Computed values

| formula | space group | theory | energy of formation [eV per atom] |
|---|---|---|---|
| Mg4Mo2O9 | P-3c1 | HSEsol | -2.43 |
| ScMg₃Au₂ | Pmc2₁, orthorhombic | r²SCAN | -0.58 |